DFT results

* MnInF4 (manganese indium fluoride) [P-1]: r2SCAN+U maximum spin moment within an atomic sphere 4.25 μB
* Ta3CoB7 (tantalum cobalt boride) [Cmcm]: r²SCAN CIE L* 82, colour parameter a* -2, CIELAB b* 4, colour coordinate C* (CIELAB) 5
* EuPdAt4O12 [C2]: r²SCAN mean atomic volume 15 A^3/atom
* Ca-Mg-Al compound CaMg11Al [C2/m]: r²SCAN shortest Mg–Al distance 2.91 Å, distance between nearest magnesium atoms 2.91 Å, shortest Ca–Mg distance 3.62 Å